Calculated properties

crystal & system & functional & remark & result \\
\hline
amorphous ternary oxide containing indium and zinc in a mole ratio of 1 to 2 & O atom (bonded to 1 In and 3 Zn; 3.49 Å from the defect) at interstitial H (charge +1; as a hydroxyl; nearest metals Zn at 2.5 Å, Zn at 2.6 Å, In at 2.6 Å, In at 2.6 Å and Zn at 2.8 Å) & r2SCAN & such values missed their lab check; a learned potential made the glass & electric quadrupole coupling constant C_Q of the O-17 nucleus -1.91 MHz; electric field gradient asymmetry parameter 0.84 \\
amorphous InGaZnO$_{4}$ cooled from the melt at 270 K/ps & O atom (bonded to 2 In and 1 Ga; 3.05 Å from the defect) at an O vacancy holding one H (charge +1; as H on metal; the missing O was bonded to 1 In, 1 Ga and 1 Zn; nearest metals Ga at 1.8 Å, Zn at 1.9 Å, In at 2.2 Å, Zn at 3.2 Å and Ga at 3.2 Å) & LAK on r2SCAN geometries & such values missed their lab check; a learned potential made the glass & electric quadrupole coupling constant C_Q of the O-17 nucleus 4.33 MHz \\
non-crystalline In–Ga–Zn oxide with [In]:[Ga]:[Zn] = 1:2:1 & O atom (bonded to 1 In and 2 Ga at 1.85 to 2.20 Å), defect-free, quenched sample 4 & r2SCAN with semicore states & such values missed their lab check; a learned potential made the glass; the sign means little, as η is near 1 & electric quadrupole coupling constant C_Q of the O-17 nucleus 3.34 MHz \\
amorphous In-Ga-Zn oxide (In:Ga:Zn = 2:1:1) & O atom (bonded to 2 Ga and 1 Zn; to 1 In, 1 Ga and 1 Zn without the defect; 1.89 Å from the defect) at an O vacancy holding one H (charge -1; as H on metal; the missing O was bonded to 2 Ga and 1 Zn; nearest metals Ga at 1.7 Å, Ga at 1.9 Å, Zn at 2.4 Å, Ga at 2.6 Å and Ga at 3.7 Å) & LAK on r2SCAN geometries & such values missed their lab check; a learned potential made the glass; the structure isn't a minimum in HSE06; metals trap two of the electrons, and in HSE06 such forms are almost never as stable as charge +1 & electric quadrupole coupling constant C_Q of the O-17 nucleus -3.23 MHz \\